First-principles data

rubidium terbium sulfide RbTbS₂ (#166) by GGA-PBEsol => largest spin moment on one atom 5.864 μB
MgLaCu₂Ga₂ intermetallic (#12), neutral La(Cu) defect, 24-atom supercell, referenced to the pure elements by r2SCAN+SOC (remark: doubtful: it includes the strain energy of another functional's geometry) => formation energy 1.56 eV
famatinite (Cu₃SbS₄), Pd(Sb) defect, 1/4 substitution by GGA-PBEsol => substitution energy 0.29 eV
niobium boride Nb₃B₄ (#12), In(Nb) defect (7-fold site), 1/15 substitution by HSE => density of states within about 0.4 eV of the Fermi level 0.222 states/eV per atom
NiAl₂ intermetallic (#139), (100) facet, film 6.0 angstroms in thickness by LDA => theoretical band gap 0.00 eV
molybdenum phosphide Mo₃P (#5), As(P) defect, 1/8 substitution by r²SCAN => lattice constant a 10.96 Å, lattice constant b 9.808 Å, lattice constant c 4.832 Å, mean distance from the doped site to its 8 nearest neighbours 2.542 Å, change in volume per atom 0.790 %
Ta₃MoZn₈ intermetallic (#156), neutral V(Zn) defect (site 2 of 4), supercell of 36 atoms by GGA-PBEsol => density of states within about 0.4 eV of the Fermi level 0.499 states/eV per atom
ytterbium iron germanide YbFe₄Ge₂ (#136), (100) facet, film 7.1 angstroms in thickness by HSE (remark: doubtful) => work function 4.47 eV
TiPt6Ga (P4/mmm), neutral He interstitial, 32-atom cell by GGA-PBEsol => density of states within about 0.4 eV of the Fermi level 0.458 states/eV per atom
zirconium platinum silicide ZrPtSi₂ (#11), neutral V(Si) defect (8-fold site), 32-atom supercell, referenced to the pure elements by PET-OMAD-S (machine-learned potential) => formation energy 1.32 eV
Hf₈CN₅ (#1), O(N) defect (site 4 of 5), 1/10 substitution by SevenNet-0 (machine-learned potential) => substitution energy -1.50 eV
molybdenum rhenium sulfide MoReS₄ (#6) by r2SCAN+D3(BJ)-ATM (remark: doubtful: the gap is so narrow that the bands may be inverted) => mean electron effective mass 1.46 m_e
CsSnSb (C2/m), (110) surface, 8.4 Å film by r²SCAN => ionization energy 3.68 eV
VSn2PtS8 (Cm), sheet, 2 layers by r²SCAN => largest spin moment on one atom 1.162 μB
niobium vanadium oxide NbVO₅ (#62) by r2SCANh => theoretical widest gap near the Fermi level 3.083 eV, theoretical gap between filled and empty levels 3.083 eV
CaSO4 (P6422), Ta substituting for S, 1 in 6 by AM05 (remark: doubtful: it includes the strain energy of another functional's geometry) => substitution energy -1.26 eV
hafnium silicide Hf₃Si₂ (#127), Co(Si) defect, 1/12 substitution by r2SCAN-L => density of states within about 0.4 eV of the Fermi level 0.711 states/eV per atom
Ta5NbAs3P3 (P3m1) by r²SCAN => density of states within about 0.4 eV of the Fermi level 0.189 states/eV per atom
TiIrPt₂ intermetallic (#123), neutral V(Ir) defect, 32-atom supercell, referenced to the pure elements by r²SCAN => formation energy 1.61 eV
La₂SbO₂(101) (#139), film 11.5 angstroms in thickness by PET-MAD-S 1.6 (machine-learned potential) (remark: doubtful: the cells may differ in a second way, such as a distortion that only some of them made, so their differences needn't come from the stated change) => surface energy 0.82 J/m2
purple plague (AuAl₂) (#225), Mo(Au) defect, 6.25% Mo-doped by rMS-RPBEl => density of states within about 0.4 eV of the Fermi level 0.379 states/eV per atom
NbSn3S8 (C2/m), sheet, 1 layer by HSE06+D3(BJ) => density of states within about 0.2 eV of the Fermi level 0.131 states/eV per atom
ordered In₀.₆Ga₀.₄P (#8), Cd(In) defect (site 1 of 3), 1/9 substitution by LAK (remark: doubtful: it includes the strain energy of another functional's geometry) => substitution energy 1.40 eV
Cd5S3Se2 (Cm) by DD-RSH-CAM => theoretical widest gap near the Fermi level 2.030 eV, theoretical gap between filled and empty levels 2.030 eV